According to DFT (r2SCAN), Pt12NbMg3 (space group P4/mmm) has a calculated energy gap of 0.00 eV. At the DFT (r2SCAN) level, Ni5As4 (space group C2/m) shows a cell volume per atom of 14.4 A^3/atom. At the DFT (r2SCAN) level, GaAuNi3La (space group P2/m) shows an ε_2^inter(3 eV) of 9.9 and an ε_2^inter(5 eV) of 6.0. At the DFT (r2SCAN) level, AlAu3 (space group Immm) shows a color coordinate L* of 84, a CIELAB a* of 1, a b* value of 6 and a chroma in the CIE L*a*b* colour space of 6. At the r2SCAN+rVV10 level, Bi4ZnAg3Ba2 (space group P-4m2) shows an optical reflectivity R at 450 nm of 52 %, an optical reflectivity R at 550 nm of 50 %, an optical reflectivity R at 633 nm of 46 % and an optical reflectivity R at 650 nm of 45 %. At the DFT (r2SCAN) level, Pt2IrCoLa8 (space group P2/m) shows a cobalt electric field gradient (V_zz) of 5.09 ×10²¹ V/m², an asymmetry parameter η of the Co EFG tensor of 0.90, a modulus of the cobalt nuclear quadrupole coupling e²Qq/h of 51.7 MHz and a highest Co NQR frequency of 10.1 MHz. According to DFT (r2SCAN), Hf2MgSc2 (space group P-3m1) has a smallest hafnium–hafnium separation d_min of 3.09 Å, a nearest-neighbour bond length d(Sc–Hf) of 3.16 Å and a smallest magnesium–magnesium separation d_min of 3.23 Å. According to DFT (r2SCAN), Y2Au2Al (space group P4/mbm) has a wavelength of the dip in R(λ) of 420 nm and a R at the reflectance dip of 44 %.